## LaSrPTe (R3m)
DFT-PBEsol results
Γ-point frequency of the computational cell's topmost phonon branch: 239.4 cm-1

## Ba2SH2 (I4/mmm)
DFT-HSE06 results
Γ-point frequency of the computational cell's topmost phonon branch: 920.9 cm-1

## SnAgAuBaGe (C2)
PET-OMat-S (machine-learned potential) results
Γ-point frequency of the computational cell's topmost phonon branch: 164.2 cm-1

## PdSrH₄ (Immm)
DFT-PBEsol results
Γ-point frequency of the computational cell's topmost phonon branch: 1922 cm-1

## PbZnTe₂ (P-4m2)
DFT-r2SCAN results
Γ-point frequency of the computational cell's topmost phonon branch: 153.7 cm-1

## TlIn₃P₂Bi₂ (C2)
DFT-r2SCAN results
Γ-point frequency of the computational cell's topmost phonon branch: 299.4 cm-1
ΔH_mix relative to In₂PBi (I-42d) and Tl₂PBi (I-42d): 2.29 meV/atom

## Au₂H₂SeS (Cm)
rVV10 results
Γ-point frequency of the computational cell's topmost phonon branch: 2412 cm-1

## Sn₃Ge₃SeSTe₄ (Cm)
PET-OMat-S (machine-learned potential) results
remark: doubtful: the cells may differ in a second way, such as a distortion that only some of them made, so their differences needn't come from the stated change
Γ-point frequency of the computational cell's topmost phonon branch: 203.4 cm-1
ΔH_mix relative to Sn₃Ge₃Se₂Te₄ (Cm) and Sn₃Ge₃S₂Te₄ (Cm): 0.867 meV/atom

## GaInSe₃ (Cc)
DFT-r2SCAN results
Γ-point frequency of the computational cell's topmost phonon branch: 277.9 cm-1

## GeSSe (Cmmm)
r2SCAN+D3(BJ) results
Γ-point frequency of the computational cell's topmost phonon branch: 431.5 cm-1

## Zn2HgSe2Te (Cm)
MACE-MPA-0 (machine-learned potential) results
Γ-point frequency of the computational cell's topmost phonon branch: 196.2 cm-1

## ScOBr (scandium oxide bromide) (C2/m)
rVV10 results
Γ-point frequency of the computational cell's topmost phonon branch: 590.9 cm-1

## MoGe2 (P6222)
MACE-MPA-0 (machine-learned potential) results
Γ-point frequency of the computational cell's topmost phonon branch: 229.2 cm-1

## Fe₃Mn₅ (R32)
SevenNet-l3i5 (machine-learned potential) results
Γ-point frequency of the computational cell's topmost phonon branch: 259.5 cm-1

## MgKSb (P4/nmm)
DFT-PBEsol results
Γ-point frequency of the computational cell's topmost phonon branch: 266.0 cm-1

## Pt₃Ba₂ (P-3m1)
PET-OMat-S (machine-learned potential) results
Γ-point frequency of the computational cell's topmost phonon branch: 158.6 cm-1

## Sn₂Pb₄SeSTe₄ (C2)
PET-OMAD-S (machine-learned potential) results
Γ-point frequency of the computational cell's topmost phonon branch: 148.4 cm-1

## TaLi₂NaO₄ (C2/m)
r2SCAN+D3(BJ)-ATM results
Γ-point frequency of the computational cell's topmost phonon branch: 738.4 cm-1

## BaHN (Cmcm)
DFT-PBEsol results
Γ-point frequency of the computational cell's topmost phonon branch: 3164 cm-1

## Ga₂AsP (Cmmm)
DFT (LDA) results
Γ-point frequency of the computational cell's topmost phonon branch: 396.3 cm-1
ΔH_mix relative to GaAs (P42/mnm) and GaP (P42/mnm): 3.247 meV/atom

## Ga₃Pt₂PdZr₃Li₃ (Imm2)
r2SCAN+D3(BJ)-ATM results
Γ-point frequency of the computational cell's topmost phonon branch: 407.7 cm-1
ΔH_mix relative to LiZrPtGa (F-43m) and LiZrPdGa (F-43m): 0.390 meV/atom

## AgCuGeS₂Te (P1)
DFT-r2SCAN results
Γ-point frequency of the computational cell's topmost phonon branch: 384.1 cm-1
ΔH_mix relative to Ag₂GeS₂Te (Imm2) and Cu₂GeS₂Te (Imm2): -2.315 meV/atom

## ZnNi₂Sc₃ (P4/mmm)
PET-OMat-S (machine-learned potential) results
Γ-point frequency of the computational cell's topmost phonon branch: 255.2 cm-1

## Ga2SeS2 (Cm)
DFT-r2SCAN results
Γ-point frequency of the computational cell's topmost phonon branch: 421.5 cm-1
ΔH_mix relative to Ga₂S₃ (Cm) and Ga₂Se₃ (Cm): 4.256 meV/atom